Computed values

aqueous cleavage of the Si-H bond of Si(OSiH3)(SiH3)2-H (a cluster model of silicon's native oxide) by F⁻, 3 further explicit waters, etchant at 1 mol/L, associative path | DLPNO-CCSD(T)/CBS//B3LYP-D4 plus ωB97M-V/SMD solvation (remark: this method missed its lab check) | complexation free energy at 25 °C (reactant complex minus separated reactants) 25.3 kJ/mol | Gibbs energy of the addition intermediate at 25 °C measured from the isolated reactants 35.3 kJ/mol | Gibbs free energy ΔG at 25 °C of the second transition state, in which the Si–H bond breaks and hydrogen is transferred, referenced to infinitely separated reactants 99.5 kJ/mol | Gibbs free energy change from the separated reactants to the product complex at 25 °C -37.6 kJ/mol
Si-Si bond cleavage by aqueous HF in the SiH₂(OH)-Si(SiH₃)₂GeH₃ cluster model of SiGe, 3 further explicit waters, etchant at 1 mol/L, associative path | ωB97M-V/SMD//B3LYP-D4 (remark: this method missed its lab check) | complexation free energy at 25 °C (reactant complex minus separated reactants) 22.7 kJ/mol | ΔG‡(TS1) relative to separated reactants (Si–F formation + 2 H transfers, 25 °C) 53.6 kJ/mol | ΔG of the first intermediate (adduct) vs. separated reactants at 25 °C 49.0 kJ/mol | ΔG‡ of TS2 (Si–Si scission, 25 °C) measured from the separated reactants 53.3 kJ/mol | ΔG(IM2) relative to isolated reactants (bond cleaved, new group on central atom, T = 25 °C) 42.7 kJ/mol | Gibbs free energy change from the separated reactants to the product complex at 25 °C -83.3 kJ/mol
Si–O bond cleavage in Si(OH)F₂-OSi(OH)₃ (SiO₂ cluster model) by HF₂⁻ and NH₄⁺ in aqueous solution, 3 further explicit waters, etchant at 1 mol/L, its parts already together, associative path | ωB97M-V/C-PCM//B3LYP-D4 (remark: this method missed its lab check) | complexation free energy at 25 °C (reactant complex minus separated reactants) 6.0 kJ/mol | ΔG‡(TS1) vs. separated reactants (Si–F formation, 25 °C) 20.1 kJ/mol | ΔG of the first intermediate (adduct) vs. separated reactants at 25 °C -4.5 kJ/mol | ΔG(separated reactants → TS2) for Si–F bond formation with transfer of H at 25 °C 29.4 kJ/mol | Gibbs free energy of the second intermediate (adduct) relative to the separated reactants at 25 °C 19.0 kJ/mol | free energy of adduct intermediate IM3 with respect to the isolated reactants at 25 °C -0.1 kJ/mol
aqueous cleavage of the Ti-N bond of Ti(NH2)3-NHTi(NH2)3 (a cluster model of a nitrogen-rich nitride of Ti) by HCl, 3 further explicit waters, etchant at 1 mol/L, its parts already together, direct path with no adduct | PBE0-D3(BJ)/SMD//B3LYP-D4 (remark: this method missed its lab check; includes the metal's uptake of water; the metal may hold too few waters; forms with a further bridge, which can be much lower, were left out) | complexation free energy at 25 °C (reactant complex minus separated reactants) -277.1 kJ/mol | ΔGTS vs. isolated reactants (Ti–Cl formation + Ti–N scission, T = 25 °C) -228.0 kJ/mol | Gibbs free energy change from the separated reactants to the product complex at 25 °C -270.4 kJ/mol
wet-etch step in which aqueous OH⁻ breaks the Si-O bond of the SiO₂ cluster model Si(OH)₃-OSiH₃, 3 further explicit waters, etchant at 1 mol/L, associative path | LC-ωPBE-D3(BJ)/SMD//B3LYP-D4 (remark: this method missed its lab check) | complexation free energy at 25 °C (reactant complex minus separated reactants) -13.7 kJ/mol | free energy of TS1 (Si–O formation with H transfer) relative to the isolated reactants at 25 °C 46.1 kJ/mol | Gibbs energy of the addition intermediate at 25 °C measured from the isolated reactants 13.4 kJ/mol | free energy of the second transition state (Si–O bond breaking) relative to the isolated reactants at 25 °C 36.8 kJ/mol | Gibbs free energy change from the separated reactants to the product complex at 25 °C -7.7 kJ/mol
aqueous cleavage of the Si-Br bond of Si(SiH3)3-Br (a cluster model of silicon after a halogen's etch) by HO2⁻ (keeping its O-O bond), 3 further explicit waters, etchant at 1 mol/L, associative path | r2SCAN-D4/SMD//B3LYP-D4 (remark: this method missed its lab check) | complexation free energy at 25 °C (reactant complex minus separated reactants) 31.6 kJ/mol | Gibbs energy of the addition intermediate at 25 °C measured from the isolated reactants 0.7 kJ/mol | ΔG(separated reactants → TS2) for Si–Br bond cleavage with transfer of hydrogen at 25 °C 1.8 kJ/mol | Gibbs free energy change from the separated reactants to the product complex at 25 °C -68.4 kJ/mol
the aqueous cleavage of the Ge-H bond of Ge(GeH3)2(OH)-H (a cluster model of germanium) by HF2⁻, 3 further explicit waters, etchant at 1 mol/L, associative path | PBE0-D3(BJ)/SMD//B3LYP-D4 (remark: this method missed its lab check) | complexation free energy at 25 °C (reactant complex minus separated reactants) 23.4 kJ/mol | Gibbs energy of the addition intermediate at 25 °C measured from the isolated reactants 42.0 kJ/mol | Gibbs free energy ΔG at 25 °C of the second transition state, in which the Ge–H bond breaks and hydrogen is transferred, referenced to infinitely separated reactants 115.3 kJ/mol | Gibbs free energy change from the separated reactants to the product complex at 25 °C 12.4 kJ/mol
aqueous In-O scission with the HF/H₃O⁺ pair as the etchant (In(OH)F(H₂O)-OIn(OH)₂(H₂O) cluster for In₂O₃), 3 further explicit waters, etchant at 1 mol/L, its parts already together, a path on which the metal first binds the new group | r2SCAN-D4/SMD//B3LYP-D4 (remark: this method missed its lab check; includes the metal's uptake of water; the metal may hold too few waters; forms with a further bridge, which can be much lower, were left out) | complexation free energy at 25 °C (reactant complex minus separated reactants) -107.6 kJ/mol | ΔG‡(TS1) vs. separated reactants (In–F formation, 25 °C) -95.0 kJ/mol | free energy at 25 °C of the intermediate with the bond unbroken and a new non-aqua ligand on the metal centre, relative to the isolated reactants -135.5 kJ/mol | free energy of the second transition state (In–O bond breaking) relative to the isolated reactants at 25 °C -91.0 kJ/mol | Gibbs free energy change from the separated reactants to the product complex at 25 °C -98.4 kJ/mol
HF-aided breaking of the Si-Cl bond of SiH₃-Cl by H2O under aqueous conditions, 3 further explicit waters, etchant at 1 mol/L, associative path | DLPNO-CCSD(T)/CBS//B3LYP-D4 plus ωB97M-V/SMD solvation (remark: this method missed its lab check) | complexation free energy at 25 °C (reactant complex minus separated reactants) 29.0 kJ/mol | Gibbs energy of the addition intermediate at 25 °C measured from the isolated reactants 29.7 kJ/mol | ΔG‡ of TS2 (Si–Cl scission with 4 H transfers, 25 °C) measured from the separated reactants 45.1 kJ/mol | Gibbs free energy change from the separated reactants to the product complex at 25 °C 12.2 kJ/mol
Si–Cl bond cleavage by OH⁻ in aqueous solution in the Si(OSiH₃)(OH)₂-Cl cluster model of SiO₂ with residual Cl, 3 further explicit waters, etchant at 1 mol/L, direct path with no adduct | ωB97M-V/SMD//B3LYP-D4 (remark: this method missed its lab check) | complexation free energy at 25 °C (reactant complex minus separated reactants) -30.4 kJ/mol | ΔGTS vs. isolated reactants (Si–O formation + Si–Cl scission, T = 25 °C) 14.9 kJ/mol | Gibbs free energy change from the separated reactants to the product complex at 25 °C -118.6 kJ/mol
Ge–Si oxidation by H₂O₂(aq) in SiGe modeled as the Ge(OH)₃-SiH₃ cluster, 3 further explicit waters, etchant at 1 mol/L, multistep oxidation | ωB97M-V/SMD//B3LYP-D4 (remark: this method missed its lab check) | complexation free energy at 25 °C (reactant complex minus separated reactants) 18.8 kJ/mol | ΔG‡(TS1) relative to separated reactants (Si–O formation + 2 H transfers, 25 °C) 74.3 kJ/mol | relative Gibbs free energy of Int1 (bond unbroken, 25 °C, separated reactants = 0) 73.1 kJ/mol | ΔG(separated reactants → TS2) for Ge–Si bond cleavage with transfer of hydrogen at 25 °C 78.0 kJ/mol | ΔG(INT2) vs. separated reactants (bond broken, site left vacant, 25 °C) -14.1 kJ/mol | ΔG‡ of TS3 for Si–O formation with H transfer at 25 °C, measured from the separated reactants 37.9 kJ/mol
wet-etch step in which aqueous OH⁻ breaks the Si-O bond of the SiO₂ cluster model Si(OH)₂F-OSi(OH)₃, 4 further explicit waters, etchant at 1 mol/L, associative path | ωB97M-V/SMD//B3LYP-D4 (remark: this method missed its lab check) | complexation free energy at 25 °C (reactant complex minus separated reactants) -37.5 kJ/mol | free energy of TS1 (Si–O formation with H transfer) relative to the isolated reactants at 25 °C -12.7 kJ/mol | Gibbs energy of the addition intermediate at 25 °C measured from the isolated reactants -42.8 kJ/mol | free energy of the second transition state (Si–O bond breaking) relative to the isolated reactants at 25 °C -6.8 kJ/mol | Gibbs free energy change from the separated reactants to the product complex at 25 °C -29.7 kJ/mol
the aqueous oxidation of the Si-Si bond of SiH(OH)-Si on an edge of a ten-atom cage cut from silicon and capped with H, as on a (100) face (a cluster model of silicon) by HO2⁻, 3 further explicit waters, etchant at 1 mol/L, multistep oxidation | ωB97M-V/SMD//B3LYP-D4 (remark: this method missed its lab check) | complexation free energy at 25 °C (reactant complex minus separated reactants) -15.7 kJ/mol | ΔG‡(TS1) vs. separated reactants (Si–O formation, 25 °C) 22.7 kJ/mol | Gibbs energy of the addition intermediate at 25 °C measured from the isolated reactants -5.3 kJ/mol | ΔG(TS2) vs. separated reactants (Si–O formation, Si–Si and O–O scission, H transfer, 25 °C) 6.4 kJ/mol | Gibbs free energy change from the separated reactants to the product complex at 25 °C -513.9 kJ/mol
Si–O bond-breaking reaction of the H₂PO₄⁻ anion with the silylated oxide or low-κ film model cluster Si(CH₃)₃-OSi(OH)₃ in water, 3 further explicit waters, etchant at 1 mol/L, direct path with no adduct | ωB97M-V/SMD//B3LYP-D4 (remark: this method missed its lab check) | complexation free energy at 25 °C (reactant complex minus separated reactants) 4.6 kJ/mol | Gibbs energy of the transition state relative to the separated reactants (Si-O forms and Si-O breaks, 25 °C) 113.7 kJ/mol | Gibbs free energy change from the separated reactants to the product complex at 25 °C 9.8 kJ/mol
aqueous-phase H₂O₂ oxidation of the Ge-H bond in the Ge(GeH₃)₂(OH)-H cluster model of Ge, 3 further explicit waters, etchant at 1 mol/L, one-step oxidation | ωB97M-V/SMD//B3LYP-D4 (remark: this method missed its lab check) | complexation free energy at 25 °C (reactant complex minus separated reactants) 20.1 kJ/mol | Gibbs free energy change from the separated reactants to the product complex at 25 °C -366.8 kJ/mol
the aqueous cleavage of the Hf-O bond of Hf(OH)3-OHf(OH)3 (a cluster model of HfO2) by HF2⁻, 2 further explicit waters, etchant at 1 mol/L, a path on which the metal first binds the new group | ωB97M-V/C-PCM//B3LYP-D4 (remark: this method missed its lab check; includes the metal's uptake of water; the metal may hold too few waters; forms with a further bridge, which can be much lower, were left out) | complexation free energy at 25 °C (reactant complex minus separated reactants) -59.6 kJ/mol | ΔG‡(TS1) vs. separated reactants (Hf–F formation, 25 °C) -59.4 kJ/mol | Gibbs energy change at 25 °C from the separated reactants to the first intermediate (bond uncleaved, metal bearing a new group other than water) -144.4 kJ/mol | Gibbs free energy change from the isolated reactants to the second transition state (hydrogen transfer) at 25 °C -129.0 kJ/mol | G(INT2) − G(separated reactants) at 25 °C (bond intact, new non-aqua ligand on the metal) -149.8 kJ/mol | G(TS3, Hf-F forming) − G(separated reactants) at 25 °C -131.0 kJ/mol
In-Sb hydrolysis step in acidic wet etching of InSb (modeled by the In(OH)₂(H₂O)-SbH₂ cluster) with aqueous H₃O⁺, 3 further explicit waters, etchant at 1 mol/L, hydrolysis | LC-ωPBE-D3(BJ)/SMD//B3LYP-D4 (remark: this method missed its lab check; includes the metal's uptake of water; the metal may hold too few waters) | complexation free energy at 25 °C (reactant complex minus separated reactants) -27.2 kJ/mol | Gibbs energy of the first transition state relative to the separated reactants (3 H transfers, 25 °C) 77.5 kJ/mol | relative Gibbs free energy of the intermediate at 25 °C (bond not yet cleaved, nothing new on the metal centre apart from water, separated reactants = 0) 24.9 kJ/mol | free energy of the second transition state (In–Sb bond breaking) relative to the isolated reactants at 25 °C 52.0 kJ/mol | Gibbs free energy change from the separated reactants to the product complex at 25 °C 28.5 kJ/mol
wet-etch step in which aqueous H₂F₃⁻ breaks the Si-O bond of the SiO₂ cluster model Si(OH)₂F-OSiH₃, 3 further explicit waters, etchant at 1 mol/L, associative path | PBE0-D3(BJ)/SMD//B3LYP-D4 (remark: this method missed its lab check) | complexation free energy at 25 °C (reactant complex minus separated reactants) 5.2 kJ/mol | ΔG‡(TS1) vs. separated reactants (Si–F formation, 25 °C) 36.5 kJ/mol | Gibbs energy of the addition intermediate at 25 °C measured from the isolated reactants 9.6 kJ/mol | ΔG‡ of TS2 (Si–O scission with 2 H transfers, 25 °C) measured from the separated reactants 35.9 kJ/mol | Gibbs free energy change from the separated reactants to the product complex at 25 °C 5.9 kJ/mol
aqueous cleavage of the Si-P bond of SiH2(OH)-PH2 (a cluster model of phosphorus-doped silicon) by OH⁻, 3 further explicit waters, etchant at 1 mol/L, associative path | PBE0-D3(BJ)/SMD//B3LYP-D4 (remark: this method missed its lab check) | complexation free energy at 25 °C (reactant complex minus separated reactants) -12.7 kJ/mol | ΔG‡(TS1) vs. separated reactants (Si–O formation, 25 °C) 45.2 kJ/mol | ΔG of the first intermediate (adduct) vs. separated reactants at 25 °C 5.9 kJ/mol | free energy of the second transition state (Si–P bond breaking) relative to the isolated reactants at 25 °C 12.2 kJ/mol | ΔG(IM2) relative to isolated reactants (bond cleaved, new group on central atom, T = 25 °C) -24.4 kJ/mol | Gibbs free energy change at 25 °C from the isolated reactants to the third transition state (transfer of hydrogen) -18.1 kJ/mol
aqueous-phase scission of the Si-C linkage by HF₂⁻ in the SiF₃-CH₃ cluster representing an organosilicate low-κ dielectric, 6 further explicit waters, etchant at 1 mol/L, associative path | LC-ωPBE-D3(BJ)/SMD//B3LYP-D4 (remark: this method missed its lab check) | complexation free energy at 25 °C (reactant complex minus separated reactants) 34.3 kJ/mol | ΔG of the first intermediate (adduct) vs. separated reactants at 25 °C 7.9 kJ/mol | ΔG(separated reactants → TS2) for Si–F bond formation with transfer of H at 25 °C 37.9 kJ/mol | Gibbs free energy of the second intermediate (adduct) relative to the separated reactants at 25 °C 26.7 kJ/mol | Gibbs energy of the third transition state relative to the separated reactants (Si-C breaks and H transfer, 25 °C) 116.3 kJ/mol | Gibbs free energy change from the separated reactants to the product complex at 25 °C -88.0 kJ/mol
Ge(SiH₃)₃-H + H2O (aqueous Ge-H cleavage, SiGe cluster model), 3 further explicit waters, in pure water, direct path with no adduct | PBE0-D3(BJ)/SMD//B3LYP-D4 (remark: this method missed its lab check) | complexation free energy at 25 °C (reactant complex minus separated reactants) 19.0 kJ/mol | free energy barrier measured from the isolated reactants at 25 °C for forming Ge–O and breaking Ge–H with H transfer 187.9 kJ/mol | Gibbs free energy change from the separated reactants to the product complex at 25 °C 37.8 kJ/mol
aqueous Si–O bond cleavage by H2O, assisted by H₃PO₄, in the low-k organosilicate model cluster Si(CH₃)(OH)₂-OSiH₃, 3 further explicit waters, etchant at 1 mol/L, associative path | PBE0-D3(BJ)/SMD//B3LYP-D4 (remark: this method missed its lab check) | complexation free energy at 25 °C (reactant complex minus separated reactants) 10.7 kJ/mol | ΔG‡(TS1) vs. separated reactants (Si–O formation, 25 °C) 83.1 kJ/mol | Gibbs energy of the addition intermediate at 25 °C measured from the isolated reactants 78.1 kJ/mol | ΔG‡ of TS2 (Si–O scission with 2 H transfers, 25 °C) measured from the separated reactants 92.6 kJ/mol | Gibbs free energy change from the separated reactants to the product complex at 25 °C 31.1 kJ/mol
wet-etch step in which aqueous OH⁻ breaks the Hf-O bond of the HfO₂ cluster model Hf(OH)₂F-OHf(OH)₃, 3 further explicit waters, etchant at 1 mol/L, hydrolysis | LC-ωPBE-D3(BJ)/SMD//B3LYP-D4 (remark: this method missed its lab check; includes the metal's uptake of water; the metal may hold too few waters; forms with a further bridge, which can be much lower, were left out) | complexation free energy at 25 °C (reactant complex minus separated reactants) -156.3 kJ/mol | G(TS) − ΣG(isolated reactants) for Hf–O bond cleavage at 25 °C -98.8 kJ/mol | Gibbs free energy change from the separated reactants to the product complex at 25 °C -104.7 kJ/mol
aqueous-phase silicon–nitrogen bond scission by F⁻ in silicon oxynitride modeled as the Si(OSiH₃)₂(NH₂)-NHSiH₃ cluster, 3 further explicit waters, etchant at 1 mol/L, associative path | r2SCAN-D4/SMD//B3LYP-D4 (remark: this method missed its lab check) | complexation free energy at 25 °C (reactant complex minus separated reactants) 26.7 kJ/mol | ΔG‡(TS1) vs. separated reactants (Si–F formation, 25 °C) 36.4 kJ/mol | ΔG of the first intermediate (adduct) vs. separated reactants at 25 °C 19.1 kJ/mol | Gibbs free energy change from the isolated reactants to the second transition state (hydrogen transfer) at 25 °C 34.1 kJ/mol | Gibbs free energy of the second intermediate (adduct) relative to the separated reactants at 25 °C 29.2 kJ/mol | ΔG‡ of TS3 for Si–O formation with H transfer at 25 °C, measured from the separated reactants 73.0 kJ/mol
aqueous cleavage of the B-O bond of B(OH)2-OPO(OH)2 (a cluster model of borophosphosilicate glass) by HF with H3O⁺, 3 further explicit waters, etchant at 1 mol/L, its parts already together, associative path | ωB97M-V/SMD//B3LYP-D4 (remark: this method missed its lab check) | complexation free energy at 25 °C (reactant complex minus separated reactants) 2.4 kJ/mol | ΔG‡(TS1) vs. separated reactants (B–F formation, 25 °C) 31.6 kJ/mol | Gibbs energy of the addition intermediate at 25 °C measured from the isolated reactants -11.3 kJ/mol | free energy of the second transition state (B–O bond breaking) relative to the isolated reactants at 25 °C 6.6 kJ/mol | Gibbs free energy change from the separated reactants to the product complex at 25 °C -12.2 kJ/mol
breaking of the Si-Si bond by OH⁻ in aqueous solution (silicon below its native oxide modeled as the cluster Si(OSiH₃)₃-SiH₃), 3 further explicit waters, etchant at 1 mol/L, associative path | ωB97M-V/C-PCM//B3LYP-D4 (remark: this method missed its lab check) | complexation free energy at 25 °C (reactant complex minus separated reactants) 48.0 kJ/mol | free energy of TS1 (Si–O formation with H transfer) relative to the isolated reactants at 25 °C 43.2 kJ/mol | ΔG of the first intermediate (adduct) vs. separated reactants at 25 °C -2.9 kJ/mol | ΔG‡ of TS2 (Si–Si scission, 25 °C) measured from the separated reactants 20.9 kJ/mol | ΔG(IM2) relative to isolated reactants (bond cleaved, new group on central atom, T = 25 °C) -20.1 kJ/mol | Gibbs free energy change from the separated reactants to the product complex at 25 °C -130.0 kJ/mol
cleavage of the Ge–Te bond by HBr in water for the GeH₂(OH)-TeGeH₃ cluster model of GeTe, 3 further explicit waters, etchant at 1 mol/L, its parts already together, direct path with no adduct | ωB97M-V/SMD//B3LYP-D4 (remark: this method missed its lab check) | complexation free energy at 25 °C (reactant complex minus separated reactants) 12.0 kJ/mol | Gibbs free energy change from the separated reactants to the product complex at 25 °C 43.3 kJ/mol
the aqueous cleavage of the Ge-O bond of Ge(OH)2F-OSiH3 (a cluster model of SiGe's oxide) by acid hydrolysis with H3O⁺, 3 further explicit waters, etchant at 1 mol/L, associative path | LC-ωPBE-D3(BJ)/SMD//B3LYP-D4 (remark: this method missed its lab check; probably too high, as the hydronium must stay beside the bond) | complexation free energy at 25 °C (reactant complex minus separated reactants) 32.8 kJ/mol | ΔG‡(TS1) vs. separated reactants (Ge–O formation, 25 °C) 50.6 kJ/mol | ΔG of the first intermediate (adduct) vs. separated reactants at 25 °C 37.6 kJ/mol | ΔG(TS2, 2 H transfers) vs. separated reactants at 25 °C 50.7 kJ/mol | Gibbs free energy of the second intermediate (adduct) relative to the separated reactants at 25 °C 51.6 kJ/mol | ΔG(TS3, Ge–O cleavage) vs. separated reactants at 25 °C 57.4 kJ/mol
aqueous oxidation of the Si-Si bond of Si(OH)3-SiH3 (a cluster model of silicon) by H2O2 with H3O⁺, 3 further explicit waters, etchant at 1 mol/L, its parts already together, multistep oxidation | ωB97M-V/C-PCM//B3LYP-D4 (remark: this method missed its lab check) | complexation free energy at 25 °C (reactant complex minus separated reactants) 8.9 kJ/mol | ΔG‡(TS1) relative to separated reactants (Si–O formation + 2 H transfers, 25 °C) 66.4 kJ/mol | Gibbs energy of the addition intermediate at 25 °C measured from the isolated reactants 64.3 kJ/mol | relative Gibbs energy of TS2 at 25 °C (forming Si–O, breaking Si–Si and O–O, 2 H transfers, separated reactants = 0) 91.5 kJ/mol | Gibbs free energy change from the separated reactants to the product complex at 25 °C -551.2 kJ/mol
the aqueous cleavage of the Si-N bond of Si(NH2)2F-NHSiH3 (a cluster model of silicon nitride) by water, 2 further explicit waters, in pure water, associative path | r2SCAN-D4/SMD//B3LYP-D4 (remark: this method missed its lab check) | complexation free energy at 25 °C (reactant complex minus separated reactants) 10.3 kJ/mol | ΔG‡(TS1) vs. separated reactants (Si–O formation, 25 °C) 34.8 kJ/mol | ΔG of the first intermediate (adduct) vs. separated reactants at 25 °C 31.6 kJ/mol | ΔG(TS2, 3 H transfers) vs. separated reactants at 25 °C 42.5 kJ/mol | Gibbs free energy of the second intermediate (adduct) relative to the separated reactants at 25 °C -35.6 kJ/mol | free energy of adduct intermediate IM3 with respect to the isolated reactants at 25 °C 16.6 kJ/mol
breaking of the Al–O bond in the Al₂O₃ model compound Al(OH)₂(H₂O)-OAl(OH)₂(H₂O) by the HO₂⁻ ion (its O–O bond remaining unbroken) under aqueous conditions, 3 further explicit waters, etchant at 1 mol/L, a path on which the metal first binds the new group | ωB97M-V/SMD//B3LYP-D4 (remark: this method missed its lab check; includes the metal's uptake of water; the metal may hold too few waters; forms with a further bridge, which can be much lower, were left out) | complexation free energy at 25 °C (reactant complex minus separated reactants) -59.7 kJ/mol | Gibbs energy change at 25 °C from the separated reactants to the first intermediate (bond uncleaved, metal bearing a new group other than water) -21.6 kJ/mol | G(INT2) − G(separated reactants) at 25 °C (bond intact, new non-aqua ligand on the metal) -43.1 kJ/mol | ΔG(TS3, 3 H transfers) vs. separated reactants at 25 °C -17.8 kJ/mol | Gibbs free energy at 25 °C of the 3rd intermediate (bond uncleaved, newly coordinated non-aqua ligand on the metal) minus that of the isolated reactants -57.8 kJ/mol | ΔG(isolated reactants → Al–O cleavage TS4) at 25 °C -10.6 kJ/mol
aqueous Si-O scission with the HF/H₃O⁺ pair as the etchant (Si(OH)F₂-OSiH₃ cluster for SiO₂), 3 further explicit waters, etchant at 1 mol/L, its parts already together, associative path | r2SCAN-D4/SMD//B3LYP-D4 (remark: this method missed its lab check) | complexation free energy at 25 °C (reactant complex minus separated reactants) 27.1 kJ/mol | free energy of TS1 (Si–F formation with H transfer) relative to the isolated reactants at 25 °C 43.7 kJ/mol | ΔG of the first intermediate (adduct) vs. separated reactants at 25 °C 23.4 kJ/mol | Gibbs free energy change from the isolated reactants to the second transition state (hydrogen transfer) at 25 °C 29.7 kJ/mol | Gibbs free energy of the second intermediate (adduct) relative to the separated reactants at 25 °C 25.4 kJ/mol | ΔG(TS3, Si–O cleavage) vs. separated reactants at 25 °C 33.2 kJ/mol